{"formula": "La-Ga compound LaGa₃", "sg": "C2/m, #12", "case": "(100) face, film thickness 10.9 Å", "xc": "HSE06", "calculated VBM–CBM gap [eV]": 0.00}
{"formula": "Ti-Co compound TiCo", "sg": "Cmcm, #63", "case": "(001) face, film thickness 4.0 Å", "xc": "HSE06", "calculated VBM–CBM gap [eV]": 0.00, "observed": "bulk TiCo (Pm-3m): band gap = 0 eV (a metal, no gap)"}
{"formula": "CaMg₅P₄ (calcium magnesium phosphide)", "sg": "P3̄m1, #164", "case": "(112̄0) face, film thickness 6.3 Å", "xc": "HSE06", "calculated VBM–CBM gap [eV]": 1.64}
{"formula": "LaYPS", "sg": "R3m, #160", "case": "(112̄0) face, film thickness 8.1 Å", "xc": "HSEsol+SOC", "calculated VBM–CBM gap [eV]": 0.00}